Computed values

compound  method  remark  minimum adsorbate–surface Rh–Al distance [Å]  minimum Rh(ads)-Rh(surf) bond distance [Å]  minimum adsorbate–surface Cl–Rh distance [Å]  minimum adsorbate–surface Cl–Al distance [Å]  length of the longest Rh-Cl bond within the adsorbed species [Å]
Al/Rh-terminated RhAl(110) with adsorbed RhCl3  rev-vdW-DF2  some starts fell apart, so it may be short-lived  2.53  2.62  2.48  2.55  2.55